DFT results

compound  symmetry  case  method  remark  result
CdPb4Te5  I4/mmm  -  rMS-RPBEl  -  energy of formation -0.35 eV/atom
ScAuSe2  R-3m  -  vdW-DF2  -  energy of formation -1.10 eV/atom
CsNaLiTaS4  I-4  -  HSE06+BSE  -  binding energy of the lowest direct exciton 1.264 eV; energy of the lowest bright exciton 2.715 eV
SbF3  Ama2  at 1 GPa  rVV10  doubtful: it relaxed to a cell whose proportions differ from the given one's by over 8%; without LO-TO splitting  top optical phonon 517 cm-1
La2PtPdP2  P-6m2  (0001) plane strained biaxially by -1%  r2SCAN  -  lattice constant a 4.206 Å; lattice constant c 8.203 Å; density 8.474 g/cm³; mean distance to the nearest neighbour 2.677 Å; shortest distance from Pt to its first shell of neighbours 2.428 Å; longest distance from Pt to its first shell of neighbours 2.428 Å
BeCd3Se4  P-43m  -  HSE06  -  volume 25.5 Å³/atom
Cu4Ag4Ge  I4/mmm  -  r2SCAN  doubtful  density of states within about 0.2 eV of the Fermi level 0.244 states/eV per atom
Sr2BiSbO6  C2/m  -  PBEsol  -  mean electronic relative permittivity 5.157; long-wavelength refractive index (mean over directions) 2.271
In4GaAsSb4  R3m  at 6 GPa  HISS  doubtful  theoretical band gap 0.54 eV
Cd6S2Te3Se  P1  -  LDA  -  hole mass (harmonic mean over directions) 0.173 m_e
B2CSe  I-42d  -  PBEsol  -  energy of formation 0.04 eV/atom
Ga2SiS  I-42d  -  PET-OMAD-S+D3(BJ) (machine-learned potential)  -  lowest optical phonon at the zone centre (negative if imaginary) 71.78 cm⁻¹; mean lattice thermal conductivity at 300 K 15.83 W/(m K); lattice thermal conductivity across the c axis at 300 K 15.98 W/(m K); lattice thermal conductivity along the c axis at 300 K 15.51 W/(m K); mean lattice thermal conductivity at 300 K with a single isotope of each element 16.17 W/(m K)
RhCu2Al2  Cm  -  PBEsol  -  phonon-limited resistivity at 300 K 19.1 μΩ cm
VSn2S5Se  P3m1  using the ZrSn2S5Se cell parameters  r²SCAN+D3(BJ)  -  density of states within about 0.2 eV of the Fermi level 0.230 states/eV per atom; spin polarisation near the Fermi level 84.58 %; largest spin moment on one atom 1.430 μB
Ir2NiCoAl4  Cmmm  -  HISS  -  density of states within about 0.2 eV of the Fermi level 0.209 states/eV per atom
ordered Ga0.4Al0.6As  Cm  -  vdW-DF3-opt1  -  energy of formation -0.42 eV/atom
Bi4Se3O4  Amm2  -  SevenNet-l3i5 (machine-learned potential)  without LO-TO splitting  top optical phonon 417 cm-1
Na2MnO2  P-3m1  -  PBEsol  -  density of states within about 0.2 eV of the Fermi level 0.467 states/eV per atom; spin polarisation near the Fermi level 82.64 %; largest spin moment on one atom 3.661 μB
ordered Ti2Ta0.5Nb0.5Mo3  Cm  -  SOGGA  -  energy of formation -0.12 eV/atom
NiPd2Zn  Fm-3m  -  optB88-vdW  -  volume 13.8 Å³/atom
In3B2As5  R3m  -  SCAN  doubtful: it includes the strain energy of another functional's geometry  energy of formation 0.13 eV/atom
MgS  P42/mnm  using the MgSe cell parameters  PBEsol  -  theoretical smallest direct gap 2.682 eV
Pd2Ge  I4/mmm  -  MS0  -  energy of formation -0.56 eV/atom
Cd2HgZn3Se6  P3m1  -  revPBE0  -  theoretical band gap 1.93 eV